Calculated properties

## Cl diffusion along the coincidence interface of Cu(111) with O-terminated α-quartz SiO2(0001), matched at 4:1 surface cells, rotated by 0°, SiO2 strained by 2.8% and 2.8%
r²SCAN results
remark: this method missed its lab check; an idealized interface; may depend on the cell's width
migration barrier of the Cl interstitial or interstitialcy (along [-101]): 1.91 eV
migration barrier of the Cl interstitial or interstitialcy (along [1-21]): 1.91 eV